crystal & symmetry & system & theory & V/N [Å³ per atom] \\
\hline
ordered Sr$_{0.5}$Ca$_{0.5}$I$_{2}$ & P2/m & under biaxial strain of +2% in the (100) plane & rVV10 & 43.3 \\
W2N & Pmmn & - & r²SCAN+SOC & 12.1 \\